| Formula | Symmetry | System | Theory | Result |
|---|---|---|---|---|
| Ba2MgAsSb | - | (100) film, about 10 Å thick (on the ordered crystal's own axes), with Sr for the outermost Ba | DFT-PBEsol | mean distance to the nearest neighbour 2.908 Å; height between the outermost atoms 7.758 Å; distance from a replaced site to the nearest atom of the rest of the film 3.009 Å |
| Mn2FeCo | Cm | - | hybrid DFT (HSE06) | calculated band gap 0.00 eV |